DFT results

We ran DFT (r2SCAN) on SrNiTiS$_{3}$ in P2$_{1}$/m, monoclinic and found that its magnitude of e²qQ/h at the Ni site is 6.71 MHz, its highest Ni NQR frequency is 3.67 MHz, its electric field gradient (EFG) V$_{zz}$ at titanium nuclei is -3.51 ×10²¹ V/m², its (V$_{xx}$ − V$_{yy}$)/V$_{zz}$ at the Ti site is 0.56, its magnitude of e²qQ/h at the Ti site is 20.9 MHz and its highest Ti NQR frequency is 4.34 MHz.

We ran DFT (r2SCAN) on Na$_{4}$CuPu$_{3}$S$_{8}$ in R-3m, rhombohedral and found that its DOS at the Fermi level is 0.71 per eV per atom.